Simulation summary

According to HSE06 on r2SCAN geometries, P_Si at the C-core Lomer edge dislocation in cubic SiC (carborundum) in #216 (Burgers vector 1/2⟨110⟩, line along ⟨110⟩, glide plane (001), core structure: 5/7 ring, one defect per 12.3 Å of line) (remark: the same calculation in r2SCAN missed its lab check in Si; the crystal between the cell's cores is strongly sheared) has a binding energy to the dislocation (positive = attractive) at a Fermi level 0.34 eV above the VBM of 0.69 eV and a binding energy to the dislocation (positive = attractive) at a Fermi level 2.18 eV above the VBM of 0.69 eV. At the r2SCAN meta-GGA level, interstitial Ag at the perfect screw dislocation in cubic Si (elemental silicon) in #227 (Burgers vector 1/2⟨110⟩, line along ⟨110⟩, core structure: glide set, reconstructed with a double period, one defect per 15.4 Å of line) (remark: this method missed its lab check; the clean core has a lower form, which was corrected for) shows a binding energy to the dislocation in charge state +1 (positive = attractive) of 1.49 eV. According to r2SCAN meta-GGA, substitutional Mn on the Ga site at the As-core undissociated 60° dislocation in cubic GaAs (gallium(III) arsenide) in #216 (Burgers vector 1/2⟨110⟩, line along ⟨110⟩, glide plane (111), core structure: glide set, with a 5/7 ring and a single period, one defect per 16.0 Å of line) (remark: this method missed its lab check in Si; includes the potential of a charged line, which depends on the cell) has a binding energy to the dislocation in charge state -1 (positive = attractive) of 0.55 eV and a binding energy to the dislocation in charge state +1 (positive = attractive) of 0.79 eV.